Calculated properties

ωB97M-V/SMD//B3LYP-D4 gives Ge–N bond cleavage in GeF3-NH2 (a cluster model of an oxidized germanium nitride surface) by HF2⁻ in aqueous solution (3 extra explicit H2O, [etchant] = 1 M, associative pathway) (remark: this method missed its lab check; another path, with a much lower barrier, may be taken instead) an effective activation Gibbs energy at 25 °C (maximum rise above the lowest preceding minimum, reactants included) of 68.8 kJ mol⁻¹ and a log10 k (Eyring, per bond, k in s⁻¹, 25 °C, 1 M etchant) of 0.7.

r2SCAN+rVV10 predicts that cation-anion co-doped bulk Al0.75Sc0.25N in the graphite-like hexagonal phase (sheets held planar, Si replacing 2.08% of cations and C replacing 2.08% of anions) (0 GPa, Al35Sc12SiCN47 quasirandom supercell, single configuration) has a CN_eff(N) of 4.5, a d_mean(N), bond length of 1.992 Å, a CN_eff(C) of 5.0 and a d_mean(C), bond length of 1.956 Å.